{"formula": "Zr2N", "sg": "No. 136", "case": "(100) surface plane", "xc": "the study of adsorption in HSE06+D4 (starting from r2SCAN's structures)", "ΔE_Cl* (HSE06+D4) [eV]": -3.59}
{"formula": "Ti4GaN2", "sg": "No. 63", "case": "(130) surface plane", "xc": "the study of adsorption in HSE06+D4 (starting from r2SCAN's structures)", "ΔE_Cl* (HSE06+D4) [eV]": -2.83}
{"formula": "Cr3Ni5", "sg": "Cmmm", "case": "(221) surface", "xc": "the study of adsorption in HSE06+D4 (starting from r2SCAN's structures)", "ΔE_Cl* (HSE06+D4) [eV]": -2.13}
{"formula": "Ti2IrGa3", "sg": "P63/mmc", "case": "(10-10) surface", "xc": "the study of adsorption in HSE06+D4 (starting from r2SCAN's structures)", "ΔE_Cl* (HSE06+D4) [eV]": -2.321}
{"formula": "Ti2NiSi2", "sg": "No. 12", "case": "(20-1) surface plane", "xc": "the study of adsorption in HSE06+D4 (starting from r2SCAN's structures)", "ΔE_Cl* (HSE06+D4) [eV]": -2.24}
{"formula": "NdMgGa", "sg": "No. 189", "case": "(11-21) surface plane", "xc": "the study of adsorption in HSE06+D4 (starting from r2SCAN's structures)", "ΔE_Cl* (HSE06+D4) [eV]": -2.99}